First-principles data

With GGA-PBEsol, we obtain for the (10-10) face of AlZn3Sc2 [P6_3/mmc] (thickness t = 13.6 Å) a work function of 3.57 eV.

With GGA-PBEsol, we obtain for the point defect V_S× (site 2 of 6) in HgCd4MgS6 [Cm] (cell size N_atoms = 36) a calculated widest gap near the Fermi level of 1.439 eV and a calculated gap between filled and empty levels of 1.439 eV.

Calculations on the point defect V_Fe× in CoFeBaP2 [I-4m2] (cell size N_atoms = 25) with vdW-DF-cx yield a density of states within about 0.4 eV of the Fermi level of 0.593 states/eV per atom.

With GGA-PBEsol, we obtain for the (100) surface of CaCoMnGe2 [I-4m2] (3.9 Å film) a surface energy of 1.45 J/m².